Simulation summary

Q: What does HSE06@PBE give for a (1 1 1)-oriented surface of cubic K2PdCl6 (Fm-3m) (thickness t = 11.5 Å)?
A: The conduction band minimum below the vacuum level is 5.34 eV.

Q: What does BLYP give for a (1 1 0)-oriented surface of cubic Sc2ZnAl (Fm-3m) (thickness t = 4.7 Å)?
A: The work function φ is 2.48 eV.

Task: estimate the PBE+D3(BJ) result for rhombohedral CuAl2S4 (R3m).
Answer: ΔEf -0.83 eV atom⁻¹

Q: What does DFT-PBE give for a (1 0 1)-oriented surface of tetragonal Zr2Al (I4/mcm) (thickness t = 16.9 Å)?
A: The avg. NN distance rNN is 2.827 Å, the slab thickness d between the centres of the outermost atoms is 15.21 Å and the shortest nearest-neighbor distance is 2.675 Å.